Simulation summary

| crystal | space group | theory | density [g/cm^3] | average distance from each atom to its closest neighbor [Å] | lattice parameter a [Å] | unit-cell edge length b [Å] | c [Å] | average distance from Ga to its 6 nearest neighbors [Å] |
|---|---|---|---|---|---|---|---|---|
| Sc₃Ga₂N₅ | Immm | PBE | 5.289 | 2.171 | 3.126 | 4.492 | 15.40 | 2.180 |